r2SCAN predicts that ZnP₄O₁₁ (P2₁/c) has a hull distance of 0.0 meV/atom, an E_coh of 5.07 eV per atom and a mass density of 2.92 g/cc.

r²SCAN with spin–orbit coupling predicts that Sr(SH)I (P6₃mc) has a r2SCAN band gap with spin-orbit coupling of 4.08 eV.

r2SCAN predicts that PdIrTeO6 (P-31c) has a magnetisation μ0M of 0.11 T and a spin polarisation P(EF) of 100 %.

r2SCAN predicts that NiCu (Pmma) has an incompressibility of 187 GPa.